First-principles data

* HfLaBa$_{2}$O$_{6}$ in C2/m, No. 12, neutral Hf self-interstitial (Hf$_{i}$), 30 atoms/cell: r2SCAN (remark: doubtful: the average over energy may be far from the value at the Fermi level itself, and can even change the other way) density of states within about 0.4 eV of the Fermi energy 0.089 states/eV per atom
* Zn$_{3}$Al$_{3}$Y$_{4}$ in Amm2, No. 38: PBEsol enthalpy of formation -0.43 eV/atom
* InAuMgCa, (110) slab, slab thickness of about 12 Å, indexed in the ordered cell, In atoms nearest the surface replaced with Zn: HSE12s (remark: doubtful) density of states within about 0.2 eV of the Fermi energy 0.506 states/eV per atom
* HgZn$_{3}$BeTe$_{5}$ in P1, No. 1: PBEsol enthalpy of formation -0.33 eV/atom
* Ti$_{6}$NbZrSi$_{8}$ in P2/m, No. 10: PBEsol+DMFT maximum dynamically screened moment of a d shell in the paramagnetic state 0.132 Bohr magnetons, max. d-shell μ$_{inst}$ 1.704 Bohr magnetons
* In$_{6}$Y$_{2}$La in P6/mmm, No. 191, neutral Y self-interstitial (Y$_{i}$), 27-atom supercell, referenced to the pure elements: mBEEF (remark: doubtful: it includes the strain energy of another functional's geometry) formation energy 2.65 eV
* ScY$_{3}$Mg$_{2}$, (101) slab, film thickness ca. 14 Å, Miller indices {301} in the underlying tetragonal lattice, In substitution at the outermost Mg positions: r2SCAN calculated energy band gap 0.00 eV
* Y2Ni4GaGe3 in P-4m2: PET-OMat-S (machine-learned potential) average volume per atom 16.0 A^3/atom